Sc2FeCu (space group P4/mmm) by DFT-r2SCAN => optical dielectric constant (real part, 633 nm) -1.7, imaginary permittivity ε″ at 633 nm 11
Pt2InTe3 (space group P-3m1) by r²SCAN+rVV10 => optical dielectric constant (real part, 633 nm) -0.70, imaginary permittivity ε″ at 633 nm 24
Sr5Pd2In (space group I4/mcm) by DFT-r2SCAN => optical dielectric constant (real part, 633 nm) -4.6, imaginary permittivity ε″ at 633 nm 13
MgNi2Ge (space group P6_3/mmc) by DFT-r2SCAN => optical dielectric constant (real part, 633 nm) -6.7, imaginary permittivity ε″ at 633 nm 17
LaScZrIr2 (space group I-4m2) by DFT-r2SCAN => optical dielectric constant (real part, 633 nm) 3.1, imaginary permittivity ε″ at 633 nm 20
Ba2CuAu6Ge (space group R-3m) by DFT-r2SCAN => optical dielectric constant (real part, 633 nm) -3.0, imaginary permittivity ε″ at 633 nm 12
YAu2Al4Si (space group P4/nmm) by DFT-r2SCAN => optical dielectric constant (real part, 633 nm) 5.4, imaginary permittivity ε″ at 633 nm 20
Zr3CS3 (space group P21/m) by DFT-r2SCAN => optical dielectric constant (real part, 633 nm) 5.7, imaginary permittivity ε″ at 633 nm 7.1
Sc5GeTe5 (space group C2/m) by r²SCAN+rVV10 => optical dielectric constant (real part, 633 nm) 10, imaginary permittivity ε″ at 633 nm 10
Sc2Ni2Ga3 (space group C2/m) by DFT-r2SCAN => optical dielectric constant (real part, 633 nm) 0.07, imaginary permittivity ε″ at 633 nm 16
La6SbAs3S2 (space group C2/m) by r²SCAN+rVV10 => optical dielectric constant (real part, 633 nm) 7.9, imaginary permittivity ε″ at 633 nm 4.7
Zr2Te (space group C2/m) by r²SCAN+rVV10 => optical dielectric constant (real part, 633 nm) 2.8, imaginary permittivity ε″ at 633 nm 15
Ga2Al (space group C2/m) by DFT-r2SCAN => optical dielectric constant (real part, 633 nm) -42, imaginary permittivity ε″ at 633 nm 30
Ti2IrN (space group R-3m) by DFT-r2SCAN => optical dielectric constant (real part, 633 nm) -4.1, imaginary permittivity ε″ at 633 nm 26
HfCoNi2 (space group P4/mmm) by DFT-r2SCAN => optical dielectric constant (real part, 633 nm) 23, imaginary permittivity ε″ at 633 nm 38
ZnSc6S4 (space group Cmcm) by DFT-r2SCAN => optical dielectric constant (real part, 633 nm) -6.0, imaginary permittivity ε″ at 633 nm 11
PdZn2In (space group P6_3/mmc) by DFT-r2SCAN => optical dielectric constant (real part, 633 nm) 0.66, imaginary permittivity ε″ at 633 nm 28
PuRu3C (space group Pm-3m) by DFT-r2SCAN => optical dielectric constant (real part, 633 nm) 11, imaginary permittivity ε″ at 633 nm 27
Ta6NbW (space group Cmmm) by DFT-r2SCAN => optical dielectric constant (real part, 633 nm) -1.8, imaginary permittivity ε″ at 633 nm 10
Ag2ZnAl (space group P4/mmm) by DFT-r2SCAN => optical dielectric constant (real part, 633 nm) -9.3, imaginary permittivity ε″ at 633 nm 26
NiSnAs (space group Pmn2_1) by DFT-r2SCAN => optical dielectric constant (real part, 633 nm) 2.5, imaginary permittivity ε″ at 633 nm 32
Pa2RhC2 (space group I4/mmm) by DFT-r2SCAN => optical dielectric constant (real part, 633 nm) 13, imaginary permittivity ε″ at 633 nm 19
Sr2LaGe6 (space group P6/mmm) by DFT-r2SCAN => optical dielectric constant (real part, 633 nm) -6.7, imaginary permittivity ε″ at 633 nm 23
La4As2SeS (space group Imma) by r²SCAN+rVV10 => optical dielectric constant (real part, 633 nm) 5.5, imaginary permittivity ε″ at 633 nm 1.2